Simulation summary

SevenNet-l3i5 (machine-learned potential) predicts that Pd4Au5 intermetallic (I4/mmm) (remark: without LO-TO splitting) has an ω_max(Γ) of 144 cm-1.
DFT-HSE06 gives the (100) surface of LaRuNiAs2 (lanthanum ruthenium nickel arsenide) (P4/nmm) (6.4-Å-thick slab) a density of electronic states g(E) within roughly 0.2 eV on either side of the Fermi level of 0.438 states/eV per atom.